Q: What does PBE0-D3(BJ) give for the gas-phase reaction Ga(OMe)3 + H2S → Ga(OMe)2(SH) + MeOH (remark: not checked against measurements; the reactants first form a complex; the barrier from the reactants' complex may be much higher)?
A: The activation enthalpy at 298 K (one step, from separated reactants) is -34.1 kJ/mol and the activation entropy at 298 K and 1 bar (one step, from separated reactants) is -158 J/(mol K).

Task: estimate the ωB97M(2)//PBE0-D3(BJ) result for the gas-phase reaction SeCl2 + NH3 → SeCl(NH2) + HCl (remark: not checked against measurements; the barrier from the reactants' complex may be much higher).
Answer: activation enthalpy at 298 K (one step, from separated reactants) 12.1 kJ/mol

Task: estimate the CCSD(T)//ωB97X-D3(BJ) result for the abstraction reaction TaCl5 + CH3 → TaCl4 + CH3Cl in the gas phase (remark: the same calculation in ωB97M-V missed its lab check on activation energies; strong spin-orbit coupling is left out; its basis overbinds saddles with such heavy atoms, so the barrier is probably too low).
Answer: activation enthalpy at 298 K (from separated reactants, doublet path) 46.0 kJ/mol

Q: What does r²SCAN-D4//PBE0-D3(BJ) give for the gas-phase reaction Pb(NMe2)4 → PbH(NMe2)3 + MeN=CH2 (remark: not checked against measurements; the program warned about an electronic state)?
A: The activation enthalpy at 298 K (one step) is 92.5 kJ/mol.

Task: estimate the PBE0-D3(BJ)//ωB97X-D3(BJ) result for the gas-phase abstraction Cu(acac)2 + OH → Cu(CH3C(O)CHC(CH2)O)(acac) + H2O (acac: acetylacetonate) (remark: the same calculation in ωB97M-V missed its lab check on activation energies).
Answer: activation enthalpy at 298 K (from separated reactants, triplet path) -21.8 kJ/mol

Task: estimate the ωB97M-V//ωB97X-D3(BJ) result for the gas-phase abstraction Ru(PhEt)(chd) + H → Ru(cyclo[C(CH2CH2)CHCHCHCHCH])(chd) + H2 (PhEt: ethylbenzene, chd: 1,3-cyclohexadiene) (remark: this method missed its lab check on activation energies).
Answer: activation enthalpy at 298 K (from separated reactants, doublet path) 39.5 kJ/mol

Q: What does ωB97M(2)//PBE0-D3(BJ) give for the gas-phase reaction MoBr5 + SiH4 → MoHBr4 + SiH3Br (remark: not checked against measurements)?
A: The activation enthalpy at 298 K (one step, from separated reactants) is 53.9 kJ/mol.

Q: What does ωB97M-V//ωB97X-D3(BJ) give for gas-phase ligand exchange between RhH(CO)4 and SiH2Cl2 to form RhCl(CO)4 and SiH3Cl (remark: not checked against measurements; part of the path wasn't followed, so the barrier may be higher)?
A: The activation enthalpy at 298 K (from separated reactants, singlet path) is 136.8 kJ/mol.

Q: What does PBE0-D3(BJ) give for the gas-phase reaction SnMe(NMe2)3 + HF → SnMeF(NMe2)2 + HNMe2 (remark: not checked against measurements; the reactants first form a complex; the barrier from the reactants' complex may be much higher)?
A: The activation enthalpy at 298 K (one step, from separated reactants) is -62.8 kJ/mol and the activation entropy at 298 K and 1 bar (one step, from separated reactants) is -149 J/(mol K).

Task: estimate the ωB97M-V//PBE0-D3(BJ) result for the gas-phase reaction MoF6 + H2O → MoF5(OH) + HF (remark: not checked against measurements; the barrier from the reactants' complex may be much higher).
Answer: activation enthalpy at 298 K (one step, from separated reactants) 60.5 kJ/mol, Gibbs energy of activation at 298 K and 1 bar (one step, from separated reactants) 104 kJ/mol, Gibbs energy of activation at 500 K and 1 bar (one step, from separated reactants) 134 kJ/mol and Gibbs energy of activation at 700 K and 1 bar (one step, from separated reactants) 164 kJ/mol

Q: What does r²SCAN-D4//ωB97X-D3(BJ) give for the gas-phase oxidative addition Rh(C2H4)2(acac) + NH3 → RhH(C2H4)2(acac)(NH2) (acac: acetylacetonate) (remark: the same calculation in ωB97M-V missed its lab check on activation energies)?
A: The activation enthalpy at 298 K (from separated reactants, singlet path) is 139.7 kJ/mol.

Q: What does PBE0-D3(BJ)//ωB97X-D3(BJ) (ωB97X-V for some structures) give for the gas-phase oxidative addition Ru(cymene) + H2O → RuH(cymene)(OH) (cymene: p-cymene) (remark: the same calculation in ωB97M-V missed its lab check on activation energies)?
A: The activation enthalpy at 298 K (from separated reactants, triplet path) is 27.2 kJ/mol.

Q: What does PBE0-D3(BJ)//ωB97X-D3(BJ) give for the abstraction reaction SiF4 + SiH3 → SiF3 + SiH3F in the gas phase (remark: the same calculation in ωB97M-V missed its lab check on activation energies)?
A: The activation enthalpy at 298 K (from separated reactants, doublet path) is 105.7 kJ/mol.

Q: What does r²SCAN-D4//PBE0-D3(BJ) give for the gas-phase reaction BCl2(OiPr) → BCl2(OH) + propene (remark: not checked against measurements)?
A: The activation enthalpy at 298 K (one step) is 205.4 kJ/mol.

Q: What does ωB97M-V//ωB97X-D3(BJ) give for the addition MoO2F2(g) + H2O(g) → MoO(OH)2F2(g) (remark: not checked against measurements)?
A: The activation enthalpy at 298 K (from separated reactants, singlet path) is 58.0 kJ/mol.

Q: What does ωB97M-V//ωB97X-D3(BJ) give for the gas-phase reaction MoO2Cl2 + N2H4 → MoO2(NH2NH)Cl + HCl (remark: this method missed its lab check on activation energies)?
A: The activation enthalpy at 298 K (from separated reactants, singlet path) is 14.9 kJ/mol.

Task: estimate the PW6B95-D3(BJ)//ωB97X-D3(BJ) result for the gas-phase reaction CH3C(O)OH + Si(O)(OSiH3)3 → CH2C(O)OH + Si(OH)(OSiH3)3 (second reactant: a molecular model of a non-bridging oxygen, which is an Si-O radical; surface modeled: silica) (remark: not checked against measurements).
Answer: activation enthalpy at 298 K (from separated reactants, doublet path) -22.9 kJ/mol

Task: estimate the r²SCAN-D4//ωB97X-D3(BJ) result for the gas-phase reaction Ru(tmm)(CO)2 + SiH3NHSiH3 → RuH(N(SiH3)2)(tmm)(CO)2 (second reactant: a molecular model of an imide bridge; surface modeled: silicon nitride; tmm: trimethylenemethane) (remark: not checked against measurements; the saddle lies below the product).
Answer: activation enthalpy at 298 K (from separated reactants, singlet path) 53.0 kJ/mol

Q: What does PBE0-D3(BJ) give for the gas-phase reaction SeH(OEt) → SeH(OH) + C2H4 (remark: not checked against measurements)?
A: The activation enthalpy at 298 K (one step) is 234.7 kJ/mol and the activation entropy at 298 K and 1 bar (one step) is 3 J/(mol K).

Task: estimate the r²SCAN-D4//PBE0-D3(BJ) result for the gas-phase reaction ZnMe(iBu) → ZnHMe + Me2C=CH2 (remark: not checked against measurements).
Answer: activation enthalpy at 298 K (one step) 158.6 kJ/mol

Task: estimate the CCSD(T)//ωB97X-D3(BJ) result for the gas-phase abstraction MoOCl4 + CH3 → MoOCl3 + CH3Cl (remark: the same calculation in ωB97M-V missed its lab check on activation energies; its basis overbinds saddles with such heavy atoms, so the barrier is probably too low).
Answer: activation enthalpy at 298 K (from separated reactants, doublet path) 0.0 kJ/mol

Q: What does PBE0-D3(BJ) give for the gas-phase reaction ReO3Me + HF → ReO3F + CH4 (remark: not checked against measurements; the barrier from the reactants' complex may be much higher)?
A: The activation enthalpy at 298 K (one step, from separated reactants) is 127.3 kJ/mol and the activation entropy at 298 K and 1 bar (one step, from separated reactants) is -142 J/(mol K).

Task: estimate the PBE0-D3(BJ)//ωB97M-V result for the gas-phase reaction BMe2(iBu) → BHMe2 + Me2C=CH2 (remark: the same calculation in ωB97M-V missed its lab check; the saddle lies below the separated products).
Answer: activation enthalpy at 298 K (one step) 111.9 kJ/mol

Q: What does PW6B95-D3(BJ)//ωB97X-D3(BJ) give for the gas-phase reaction SiCl3(CH2CH2CH3) + Si(OOH)(OSiH3)3 → Si(OSiH3)3(OOSiCl2(CH2CH2CH3)) + HCl (second reactant: a molecular model of a hydroperoxide; surface modeled: silica) (remark: not checked against measurements)?
A: The activation enthalpy at 298 K (from separated reactants, singlet path) is 79.0 kJ/mol.